Computed values

rev-vdW-DF2//r²SCAN+rVV10 predicts that the reaction O-H* + Ru(EtCp)2 → O-Ru(EtCp)* + EtCpH (Ru(EtCp)2 = bis(ethylcyclopentadienyl)ruthenium) at a full inhibitor layer of (tert-butyl)(dimethylamino)dimethylsilane (bound by SiMe2(tBu)(NMe2) + H* → SiC6H15* + C2H7N; 2.1 per nm²) on amorphous SiO2 with 4.1 OH per nm² (1.45 nm² cell) (remark: not checked against measurements; an unconfirmed saddle; one patch of a glass that a learned potential made; the slab has a lower form) has a transition-state energy relative to the separated reactants of 1.64 eV and an activation energy E_a referenced to the adsorbed state of 2.41 eV.
transition-state theory on optB88-vdW//r²SCAN+rVV10 gives tris(methylcyclopentadienyl)yttrium adsorbed on a full inhibitor layer of (dimethylamino)trimethylsilane (bound by SiMe3(NMe2) + H* → SiC3H9* + C2H7N; 2.5 per nm²), less one molecule per cell, on a-HfO₂ with an OH site density of 6.7 sites/nm² (1.19 nm² surface unit cell) (remark: not checked against measurements; one patch of a glass that a learned potential made; with estimated vibrations) an Arrhenius activation energy for molecular desorption (250 °C) of 1.25 eV, a log10(k_des/s⁻¹) for molecular desorption at 150 °C of 3.4, a log10(k_des/s⁻¹) for molecular desorption at 250 °C of 6.2 and a log10(k_des/s⁻¹) for molecular desorption at 350 °C of 8.1.
transition-state theory on r²SCAN+rVV10 predicts that the reaction [C6H5O]* + Hf(NMe2)4 → NMe2* + [C6H5O]Hf(NMe2)3* (Hf(NMe2)4 = tetrakis(dimethylamido)hafnium) at a full inhibitor layer of phenol (bound by phenol → C6H5O* + ½ H2; 2.7 per nm²) on bare W(110) (1.48 nm² cell, gas at 10 Pa) (remark: not checked against measurements; an unconfirmed saddle; the product can fall back, so it assumes a further step that takes 1 s; with estimated vibrations) has a base-10 logarithm of the per-site net rate in s⁻¹ at 150 °C, assuming no competing reactions of -13.1, a base-10 logarithm of the per-site net rate in s⁻¹ at 250 °C, assuming no competing reactions of -14.4 and a base-10 logarithm of the per-site net rate in s⁻¹ at 350 °C, assuming no competing reactions of -15.2.
r²SCAN+rVV10 gives the reaction Ru(cymene)(chd) → Ru(chd)* + cymene* (Ru(cymene)(chd) = (1,3-cyclohexadiene)(p-cymene)ruthenium) at a full inhibitor layer of acetylacetone (enol) (bound by Hacac → C5H7O2* + ½ H2; 3.4 per nm²) on clean TiN(100) surface (1.78 nm² surface unit cell) (remark: not checked against measurements; a structure isn't fully relaxed; a surface atom is drawn up, over an unknown barrier; the top may be a constrained point on the way into the layer) a transition-state energy relative to the separated reactants of 6.76 eV and a shift of the transition-state energy by the inhibitor, inhibited less uninhibited surface, each at its best site of 6.94 eV.
r²SCAN+rVV10 predicts that the reaction Si(OH)(OtBu)3 → C12H27O4Si* + H* (by O-H scission; Si(OH)(OtBu)3 = tris(tert-butoxy)(hydroxy)silane) at a full inhibitor layer of butanethiol (bound by BuSH → C4H9S* + ½ H2; 6.1 per nm²) on clean copper (111) surface (1.48 nm² surface unit cell) (remark: not checked against measurements; a structure isn't fully relaxed; a surface atom is drawn up, over an unknown barrier; an inhibitor lifts off the surface, over an unknown barrier; from a constrained structure, not a true saddle; includes a rearrangement of the surface) has a transition-state energy relative to the separated reactants of 4.39 eV, an activation energy E_a referenced to the adsorbed state of 4.96 eV and a shift of the transition-state energy by the inhibitor, inhibited less uninhibited surface, each at its best site of 4.80 eV.
transition-state theory on r²SCAN+rVV10 gives the reaction HfCp(NMe2)3 → Hf(C5H5)(NMe2)2* + NMe2* (HfCp(NMe2)3 = (cyclopentadienyl)tris(dimethylamido)hafnium) at a full inhibitor layer of octylphosphonic acid (bound by OctPO3H2 → PC8H18O3* + ½ H2; 5.7 per nm²) on clean ruthenium (0001) surface (surface cell area 1.57 nm², p = 10 Pa) (remark: not checked against measurements; a surface atom is drawn up, over an unknown barrier; from a constrained structure, not a true saddle; with estimated vibrations) a log10(A / s⁻¹) for the reaction from the adsorbed state at 250 °C of 8.4 and a log10 k_fwd (k_fwd in s⁻¹, adsorbed reactant) at 250 °C of -91.5.